| Compound | Case | Functional | Remark | Apparent activation energy relative to the separated reactants [eV] | Activation energy from the adsorbed state [eV] | ΔETS, inhibited minus uninhibited surface, each at its best site [eV] |
|---|---|---|---|---|---|---|
| amorphous SiO2 with 4.1 OH per nm² | reaction O-H* + HfCp(NMe2)3 → O-Hf(C5H5)(NMe2)2* + HNMe2 (HfCp(NMe2)3 = (cyclopentadienyl)tris(dimethylamido)hafnium) at a full inhibitor layer of butylphosphonic acid (bound by BuPO3H2 + OH* → PC4H10O3* + H2O; 3.4 per nm²), 1.45 nm² cell | rev-vdW-DF2//r²SCAN+rVV10 | not checked against measurements; from a constrained structure, not a true saddle; one patch of a glass that a learned potential made; the slab has a lower form; the true top may be higher | 1.98 | 2.72 | 3.44 |